| Formula | Space group | System | Functional | Remark | Result |
|---|---|---|---|---|---|
| Hf₃Co₂Zn₃ | P31m, trigonal | Fe-on-Co substitution, substituted fraction x = 1/6 | GGA-PBEsol | - | DOS within ~0.4 eV of E_F 0.688 states/eV per atom |
| MoNi₅ | Cmmm, orthorhombic | (100) surface, 5.3 Å slab | HSE06 hybrid DFT | - | computed bandgap 0.00 eV |
| Rb₂PdBr₂ClI | Amm2, orthorhombic | - | LAK | doubtful | hole conductivity effective mass (directional harmonic mean) 2.216 m_e |
| Sc₂PtPdGa₄ | Amm2, orthorhombic | - | HSE06 hybrid DFT | - | DOS within ~0.2 eV of E_F 0.299 states/eV per atom |
| Zr₂BTe | P6₃/mmc, hexagonal | - | GGA-PBEsol | - | DOS within ~0.4 eV of E_F 0.449 states/eV per atom |
| CuGeNO | Pmc2₁, orthorhombic | (010) surface, 20.2 Å slab | rev-vdW-DF2 | - | valence band maximum below the vacuum level 5.68 eV |
| BaSrZnAl | R3m | neutral Ba-on-Sr antisite, 28-atom cell | r2SCAN meta-GGA | - | mean outward relaxation of the nearest neighbours around the defect 0.010 Å; maximum host-atom displacement 0.041 Å |
| Sc₄Au₃Sn | R-3m, rhombohedral | Zn-on-Sn substitution, substituted fraction x = 1/4 | optB88-vdW | - | DOS within ~0.4 eV of E_F 0.863 states/eV per atom |
| AlInGa3P5 | Cm | - | GGA-PBEsol | - | hole conductivity effective mass (directional harmonic mean) 0.227 m_e; mixing energy relative to In₂Ga₃P₅ and Al₂Ga₃P₅ in the Imm2 structure 1.570 meV atom⁻¹ |
| Pt₂Co₃Ni₂Al₇ | P2/m, monoclinic | - | r2SCAN meta-GGA | - | average bond length from Ni to its 8 closest atoms 2.505 Å; average bond length from Co to its 8 closest atoms 2.499 Å |
| SiC | P3m1, trigonal | Re-on-Si substitution (site 1 of 5), substituted fraction x = 1/20 | r2SCAN meta-GGA | doubtful | ΔE_sub 4.99 eV |
| Ni₂Ag₂In₅Bi | P3m1, trigonal | Pb-on-In substitution (6-fold site), substituted fraction x = 1/15 | HSE06 hybrid DFT | - | DOS within ~0.4 eV of E_F 0.344 states/eV per atom |
| ordered PbS₀.₅Te₀.₅ | R3m, rhombohedral | (11-20) surface, 12.8 Å slab | GGA-PBEsol | - | computed bandgap 1.08 eV |
| YRuZn₂ | I4/mmm, tetragonal | - | PET-OMat-S (machine-learned potential) | - | C44 50.28 GPa; Poisson's ratio (Hill) 0.361; speed of sound (longitudinal, polycrystalline) 4.360 km s⁻¹; transverse sound velocity v_t of the polycrystalline aggregate 2.034 km s⁻¹; Debye temperature from elastic constants 264.2 K |
| TiCoSi | P4/nmm, tetragonal | - | r2SCAN meta-GGA | - | DOS within ~0.4 eV of E_F 0.642 states/eV per atom |
| Sc₂VAlO₆ | R3, rhombohedral | N-on-O substitution (site 2 of 2), 16.7% N doping | r2SCAN0 | - | computed width of the largest electronic gap close to E_F 4.592 eV; computed highest occupied to lowest unoccupied eigenvalue gap 4.592 eV; total magnetic moment per cell 1 μ_B; highest spin magnetic moment among all atomic sites 0.848 μ_B |